Simulation summary

DFT (PBEsol) predicts that the band of the O-H stretch of hydrogen-bonded OH bonded to Si (one mode per cell) at the reacting site after the step O-Hf(C5H5)(NMe2)(OH)* + H2O → O-Hf(C5H5)(OH)2* + HNMe2 (earlier: HfCp(NMe2)3 binds at O-H and loses NMe2 as HNMe2, then H2O replaces the grafted group's NMe2 with OH, releasing HNMe2) on OH-terminated α-cristobalite SiO2(101) with 4.9 single Si-OH groups per nm² (A_cell = 1.6 nm²) (remark: such values missed their lab check in r2SCAN+rVV10; the product may have lower forms) has a harmonic wavenumber of 3078 cm-1.